Calculated properties

## gas-phase dissociative ionization e⁻ + Se(OH)(OtBu) → Se(OtBu)⁺ + OH + 2 e⁻
B2GP-PLYP-D3(BJ)//ωB97X-D3(BJ) results
remark: not checked against measurements
thermochemical threshold energy at 0 K: 10.90 eV

## gas-phase ion-pair formation e⁻ + Sb(SiMe3)Cl2 → SbCl2⁻ + SiMe3⁺ + e⁻
r²SCAN-D4//ωB97X-D3(BJ) results
remark: not checked against measurements; a ground state's spin is unsure
thermochemical threshold energy at 0 K: 6.94 eV

## gas-phase ion-pair formation e⁻ + Sc(iPr)Cl2 → Sc(iPr)Cl⁺ + Cl⁻ + e⁻
CCSD(T)//ωB97X-D3(BJ) results
remark: not checked against measurements
thermochemical threshold energy at 0 K: 7.74 eV

## gas-phase dissociative ionization e⁻ + MnCp(CO)2(N2) → Mn(CO)2(N2) + Cp⁺ + 2 e⁻
ωB97M-V//ωB97X-D3(BJ) results
remark: the double hybrid and the other functionals disagree
thermochemical threshold energy at 0 K: 12.57 eV